{"formula": "CsSrTaO4", "sg": "P21/m", "xc": "r2SCAN shifted to the HSE06 gap", "direct absorption edge (α = 1 μm⁻¹) [eV]": 6.02, "theoretical absorption onset energy minus bandgap [eV]": 0.43, "direct absorption edge (α = 10 μm⁻¹) [eV]": 7.00, "absorption coefficient at 589 nm from direct transitions [per μm]": 0.00, "theoretical maximum power conversion efficiency of a 0.5 μm thick solar cell from direct absorption [%]": 0.0}
{"formula": "NaZnHP2O7", "sg": "P-1", "xc": "r2SCAN shifted to the HSE06 gap", "direct absorption edge (α = 1 μm⁻¹) [eV]": 7.45, "theoretical absorption onset energy minus bandgap [eV]": 0.64, "direct absorption edge (α = 10 μm⁻¹) [eV]": 8.41, "absorption coefficient at 589 nm from direct transitions [per μm]": 0.00, "theoretical maximum power conversion efficiency of a 0.5 μm thick solar cell from direct absorption [%]": 0.0}
{"formula": "Pr3GdAl4O12", "sg": "R32", "xc": "r2SCAN shifted to the HSE06 gap", "remark": "4f levels left out", "direct absorption edge (α = 1 μm⁻¹) [eV]": 5.81, "theoretical absorption onset energy minus bandgap [eV]": 0.12, "direct absorption edge (α = 10 μm⁻¹) [eV]": 7.09, "absorption coefficient at 589 nm from direct transitions [per μm]": 0.00, "theoretical maximum power conversion efficiency of a 0.5 μm thick solar cell from direct absorption [%]": 0.0}
{"formula": "CrTa3(PO4)6", "sg": "R3", "xc": "r2SCAN+U shifted to the HSE06 gap", "direct absorption edge (α = 1 μm⁻¹) [eV]": 4.82, "theoretical absorption onset energy minus bandgap [eV]": 0.05, "direct absorption edge (α = 10 μm⁻¹) [eV]": 5.78, "absorption coefficient at 589 nm from direct transitions [per μm]": 0.00, "theoretical maximum power conversion efficiency of a 0.5 μm thick solar cell from direct absorption [%]": 0.0}
{"formula": "Mn3WO6", "sg": "R3", "xc": "r2SCAN+U shifted to the HSE06 gap", "direct absorption edge (α = 1 μm⁻¹) [eV]": 3.15, "theoretical absorption onset energy minus bandgap [eV]": 0.10, "direct absorption edge (α = 10 μm⁻¹) [eV]": 3.33, "absorption coefficient at 589 nm from direct transitions [per μm]": 0.00, "theoretical maximum power conversion efficiency of a 0.5 μm thick solar cell from direct absorption [%]": 3.0}
{"formula": "Ba2ZnO3", "sg": "C2/c", "xc": "r2SCAN shifted to the HSE06 gap", "direct absorption edge (α = 1 μm⁻¹) [eV]": 4.61, "theoretical absorption onset energy minus bandgap [eV]": 0.12, "direct absorption edge (α = 10 μm⁻¹) [eV]": 5.57, "absorption coefficient at 589 nm from direct transitions [per μm]": 0.00, "theoretical maximum power conversion efficiency of a 0.5 μm thick solar cell from direct absorption [%]": 0.0}
{"formula": "Cs8H3Br4Cl", "sg": "R-3m", "xc": "r2SCAN+rVV10 shifted to the HSE06 gap", "direct absorption edge (α = 1 μm⁻¹) [eV]": 4.36, "theoretical absorption onset energy minus bandgap [eV]": 0.15, "direct absorption edge (α = 10 μm⁻¹) [eV]": 4.65, "absorption coefficient at 589 nm from direct transitions [per μm]": 0.00, "theoretical maximum power conversion efficiency of a 0.5 μm thick solar cell from direct absorption [%]": 0.0}
{"formula": "Na4CeHo3S8", "sg": "R-3m", "xc": "r2SCAN shifted to the HSE06 gap", "remark": "4f levels left out", "direct absorption edge (α = 1 μm⁻¹) [eV]": 3.07, "theoretical absorption onset energy minus bandgap [eV]": 0.30, "direct absorption edge (α = 10 μm⁻¹) [eV]": 5.52, "absorption coefficient at 589 nm from direct transitions [per μm]": 0.00, "theoretical maximum power conversion efficiency of a 0.5 μm thick solar cell from direct absorption [%]": 3.3}